Calculated properties

Formula & Symmetry & Case & Method & Result \\
\hline
ZnS & P63mc & +2% isotropic strain within the (0001) plane & r²SCAN & total energy per atom referenced to zero strain 7.640 meV per atom; mean in-plane stress (negative in compression) 3.151 GPa \\
Rb2K2ZnP2 & R-3m & +3.6% uniaxial strain along [1-100], other dimensions held & r²SCAN & total energy per atom referenced to zero strain 3.863 meV per atom; stress along the uniaxial loading direction (positive for tension) 0.968 GPa \\
HfZr3Ni2Ge2Si2 & Cm & -4.5% isotropic strain within the (010) plane & r²SCAN & total energy per atom referenced to zero strain 59.82 meV per atom; mean in-plane stress (negative in compression) -14.25 GPa \\
Mg2TiSiN4 & Pmn21 & +0.5% isotropic strain within the (001) plane & GGA-PBEsol & total energy per atom referenced to zero strain 0.442 meV per atom; mean in-plane stress (negative in compression) 1.330 GPa \\